Computed values

B2GP-PLYP-D3(BJ)//ωB97X-D3(BJ) predicts that the gas-phase dissociative ionization e⁻ + Co(vtms)(CO)2(NO) → Co(vtms)(CO)2⁺ + NO + 2 e⁻ (vtms: vinyltrimethylsilane) (remark: not checked against measurements) has a thermochemical onset at 0 K of 7.84 eV.
PBE0-D3(BJ)//ωB97X-D3(BJ) predicts that the gas-phase dissociative electron attachment e⁻ + TiH(iPr)3 → Ti(iPr)3⁻ (rearranged) + H (remark: not checked against measurements) has a thermochemical onset at 0 K of 2.26 eV.
CCSD(T)//ωB97X-D3(BJ) gives the gas-phase dissociative electron attachment e⁻ + GeCl2(OEt) → GeCl2 + OEt⁻ (remark: not checked against measurements) a thermochemical onset at 0 K of 0.11 eV.
B2GP-PLYP-D3(BJ)//ωB97X-D3(BJ) gives the gas-phase dissociative electron attachment e⁻ + SeCl(NEt2) → Se(NEt2)⁻ + Cl (remark: not checked against measurements) a thermochemical onset at 0 K of 1.05 eV.
CCSD(T)//ωB97X-D3(BJ) gives the gas-phase dissociative electron attachment e⁻ + InCpMe2 → InCpMe + CH3⁻ (remark: not checked against measurements) a thermochemical onset at 0 K of 2.45 eV.
CCSD(T)//ωB97X-D3(BJ) gives the gas-phase dissociative ionization e⁻ + BCl2(dmp) → BCl2⁺ + dmp + 2 e⁻ (dmp: 3-dimethylaminopropyl) (remark: not checked against measurements) a thermochemical onset at 0 K of 12.83 eV.
CCSD(T)//ωB97X-D3(BJ) gives the gas-phase dissociative electron attachment e⁻ + ScH(NMe2)2 → Sc(NMe2)2⁻ + H (remark: not checked against measurements) a thermochemical onset at 0 K of 2.41 eV.
ωB97M-V//ωB97X-D3(BJ) predicts that the gas-phase dissociative electron attachment e⁻ + RhCp(vtms) → Rh(vtms)⁻ + Cp (vtms: vinyltrimethylsilane) (remark: not checked against measurements) has a thermochemical onset at 0 K of 2.88 eV.
ωB97M-V//ωB97X-D3(BJ) gives the gas-phase ion-pair formation e⁻ + Co(NH2)(iPr-amd) → Co(iPr-amd)⁺ + NH2⁻ + e⁻ (iPr-amd: N,N'-diisopropylacetamidinato) (remark: not checked against measurements) a thermochemical onset at 0 K of 8.83 eV.
PBE0-D3(BJ)//ωB97X-D3(BJ) gives the gas-phase dissociative ionization e⁻ + Mg(OH)(acac) → Mg(acac)⁺ + OH + 2 e⁻ (acac: acetylacetonato) (remark: not checked against measurements) a thermochemical onset at 0 K of 10.69 eV.
r2SCAN-D4//ωB97X-D3(BJ) gives the gas-phase dissociative ionization e⁻ + GaCl2(iPr-amd) → GaCl(iPr-amd)⁺ + Cl + 2 e⁻ (iPr-amd: N,N'-diisopropylacetamidinato) (remark: not checked against measurements) a thermochemical onset at 0 K of 10.46 eV.
PBE0-D3(BJ)//ωB97X-D3(BJ) predicts that the gas-phase dissociative ionization e⁻ + LaCl2(NHtBu) → LaCl2⁺ + NHtBu + 2 e⁻ (remark: not checked against measurements) has a thermochemical onset at 0 K of 9.81 eV.
CCSD(T)//ωB97X-D3(BJ) predicts that the gas-phase dissociative electron attachment e⁻ + Ge(OEt)2 → Ge(OEt) + OEt⁻ (remark: not checked against measurements) has a thermochemical onset at 0 K of 2.39 eV.
r2SCAN-D4//ωB97X-D3(BJ) predicts that the gas-phase dissociative electron attachment e⁻ + MoO2Cl2(thf) → MoOCl2(thf)⁻ (as loosely held pieces) + O (thf: tetrahydrofuran) (remark: not checked against measurements) has a thermochemical onset at 0 K of 4.71 eV.
PBE0-D3(BJ)//ωB97X-D3(BJ) predicts that the gas-phase dissociative ionization e⁻ + P(NMe2) → P + NMe2⁺ (rearranged) + 2 e⁻ (remark: not checked against measurements) has a thermochemical onset at 0 K of 8.70 eV.
ωB97M-V//ωB97X-D3(BJ) gives the gas-phase dissociative ionization e⁻ + BCl2(NiPr2) → BCl(NiPr2)⁺ + Cl + 2 e⁻ (remark: not checked against measurements) a thermochemical onset at 0 K of 10.91 eV.